{"compound": "PdTeI", "space_group": "P42/mmc", "system": "tellurium-site sulfur, 1 of 8 replaced", "method": "PET-OMat-S (machine-learned potential)", "substitution energy E_sub [eV]": 0.5}
{"compound": "BaZn2Bi2", "space_group": "P-3m1", "system": "zinc-site indium, 1 of 12 replaced", "method": "rev-vdW-DF2", "density of electronic states g(E) within roughly 0.4 eV on either side of the Fermi level [states/eV per atom]": 0.190}
{"compound": "Y4AgIn(110)", "space_group": "P4/mmm", "system": "10.0 Å thick film", "method": "r2SCAN", "γ_surf [J/m²]": 0.9}
{"compound": "YSn3", "system": "(111)-oriented slab, thickness ~11 Å, Pb replacing the outermost Sn atoms", "method": "r2SCAN", "remark": "doubtful", "density of electronic states g(E) within roughly 0.2 eV on either side of the Fermi level [states/eV per atom]": 0.544}
{"compound": "MgZr2In", "space_group": "P4/mmm", "system": "Zn substituting for In, 1 in 8", "method": "r2SCAN", "density of electronic states g(E) within roughly 0.4 eV on either side of the Fermi level [states/eV per atom]": 0.782}
{"compound": "YH6Cu3O6Cl3", "space_group": "P-3m1", "system": "chlorine-site fluorine (14-fold site), 1 of 6 replaced", "method": "r2SCAN", "remark": "not the ground state", "lattice constant a [angstrom]": 6.728, "lattice parameter c [angstrom]": 5.480, "mean distance between the dopant and its 14 nearest neighbours [angstrom]": 2.742, "per-atom volume change ΔV/V_0 [%]": -2.934}
{"compound": "SrSiO3", "space_group": "Pna21", "system": "(010) surface, 22.5 Å film", "method": "HSE06", "γ_surf [J/m²]": 0.6}
{"compound": "V2PdAuS4", "space_group": "P-3m1", "system": "Mn substituting for V, 1 in 8", "method": "r2SCAN", "substitution energy E_sub [eV]": 2.0}
{"compound": "Rb2InBiI6", "space_group": "Fm-3m", "method": "HSE06", "calculated density [g cm⁻³]": 4.186, "mean NN distance [angstrom]": 3.360, "lattice constant a [angstrom]": 12.59, "average distance from Rb to its 12 nearest neighbors [angstrom]": 4.450}
{"compound": "delafossite YCuO2", "space_group": "R-3m", "system": "copper-site indium, 1 of 13 replaced", "method": "r2SCAN", "substitution energy E_sub [eV]": 0.5}
{"compound": "Sc4AlN3", "space_group": "P63/mmc", "system": "aluminum-site gallium, with 16.7% gallium", "method": "PBEsol", "density of electronic states g(E) within roughly 0.4 eV on either side of the Fermi level [states/eV per atom]": 0.279}
{"compound": "NiRhF6(10-10)", "space_group": "R-3", "system": "4.3 Å thick film", "method": "HSE06", "total magnetic moment per atom [μB per atom]": 0.4}
{"compound": "Nb2VAu2(001)", "space_group": "I4/mmm", "system": "15.2 Å thick film", "method": "mBEEF", "γ_surf [J/m²]": 1.4}
{"compound": "Ra2Sn(111)", "space_group": "Fm-3m", "system": "14.7 Å thick film", "method": "r2SCAN+SOC", "electron affinity χ [eV]": 1.9}
{"compound": "CoCr2Te4", "space_group": "C2/m", "system": "(110) surface, 11.2 Å film", "method": "PBEsol+DMFT", "largest paramagnetic-state d-shell local moment at long times [μB]": 3.971, "maximum instantaneous local moment of a d shell [μB]": 4.112}
{"compound": "Hf3Pd3Zn2", "space_group": "P63/mcm", "system": "Cd substituting for Pd, 1 in 12", "method": "PBEsol", "density of electronic states g(E) within roughly 0.4 eV on either side of the Fermi level [states/eV per atom]": 0.602}
{"compound": "Mg4Pt2PdAu", "space_group": "R-3m", "method": "BEEF-vdW", "density of electronic states g(E) within roughly 0.2 eV on either side of the Fermi level [states/eV per atom]": 0.359}
{"compound": "Pt4Ni5(110)", "space_group": "C2/m", "system": "13.3 Å thick film", "method": "PBEsol", "vacuum work function [eV]": 5.3}
{"compound": "Zr4IrPt3Ga2Al2", "space_group": "Imm2", "method": "PBEsol", "V/N [Å³ per atom]": 17}
{"compound": "AuNi3Sn3", "space_group": "Cm", "method": "r2SCAN+rVV10", "remark": "doubtful: it includes the strain energy of another functional's geometry", "E_form [eV per atom]": -0.1}
{"compound": "Mo2Ru3Co3", "space_group": "P-6m2", "system": "neutral Co vacancy, 24-atom cell, from the pure elements", "method": "PBEsol", "remark": "doubtful: the cells may be in different spin or electronic states, so their differences needn't come from the stated change", "E_f [eV]": 2.5}
{"compound": "RbAgPtF6", "space_group": "P312", "method": "HSE06", "calculated width of the largest electronic gap close to E_F [eV]": 4.254, "calculated energy separation between the highest filled and lowest empty states [eV]": 4.254}
{"compound": "Sc2Ag2SnS6", "space_group": "C2/m", "system": "neutral silver-on-scandium antisite defect, 33 atoms per supercell, pure elements as reference", "method": "r2SCAN+SOC", "remark": "doubtful: it includes the strain energy of another functional's geometry", "E_f [eV]": 6.1}
{"compound": "VTa3NbC5", "space_group": "R3m", "system": "neutral tantalum vacancy defect (site 2 of 3), 40 atoms per supercell, pure elements as reference", "method": "r2SCAN+D3(BJ)-ATM+SOC", "remark": "doubtful: it includes the strain energy of another functional's geometry", "E_f [eV]": 4.4}
{"compound": "Zr2Ti2SeS7", "space_group": "Cm", "method": "SOGGA11", "remark": "doubtful: it includes the strain energy of another functional's geometry", "formation energy referenced to the P2/m phases of ZrTiSe4 and ZrTiS4 [meV atom⁻¹]": -6.302}
{"compound": "ordered K0.5Na0.5TlBr2", "space_group": "P2/m", "system": "thallium-site indium (site 1 of 2), 1 of 8 replaced", "method": "HSE06", "calculated width of the largest electronic gap close to E_F [eV]": 3.744, "calculated energy separation between the highest filled and lowest empty states [eV]": 3.744}
{"compound": "Pb7Se3Te4", "space_group": "P1", "system": "neutral tellurium vacancy defect (site 1 of 4), calculated in a cell of 42 atoms", "method": "vdW-DF3-opt1", "calculated width of the largest electronic gap close to E_F [eV]": 0.333, "calculated energy separation between the highest filled and lowest empty states [eV]": 0.274}
{"compound": "Mo2C", "space_group": "P-31m", "system": "carbon-site germanium (site 2 of 2), 1 of 9 replaced", "method": "HSE06", "density of electronic states g(E) within roughly 0.4 eV on either side of the Fermi level [states/eV per atom]": 0.498}
{"compound": "BaTiBi3(10-10)", "space_group": "P63/mmc", "system": "6.5 Å thick film", "method": "HSE06", "calculated bandgap [eV]": 0.0}
{"compound": "Bi3PS3(010)", "space_group": "P21/m", "system": "10.2 Å thick film", "method": "mTASK", "calculated bandgap [eV]": 0.4}
{"compound": "Ta5VSn2", "space_group": "P-4m2", "system": "In substituting for Sn, 1 in 8", "method": "PBEsol", "density of electronic states g(E) within roughly 0.4 eV on either side of the Fermi level [states/eV per atom]": 1.115}
{"compound": "AcSbOSe2", "space_group": "P4/nmm", "system": "two-dimensional crystal, 2 layers thick", "method": "r2SCAN+D3(BJ)", "cleavage energy E_cl [J/m²]": 0.5}